DFT results

| crystal | symmetry | theory | result |
|---|---|---|---|
| MnFe₂Ni | C2/m | PET-OMat-S (machine-learned potential) | shear modulus (VRH average) 70.63 GPa; VRH Young's modulus 160.7 GPa |
| Mg₂SnGeO₆ | R3 | GGA-PBE | shear modulus (VRH average) 85.11 GPa; VRH Young's modulus 215.9 GPa; elastic stiffness coefficient c11 281.9 GPa; elastic stiffness coefficient c12 113.4 GPa; elastic stiffness coefficient c13 82.92 GPa |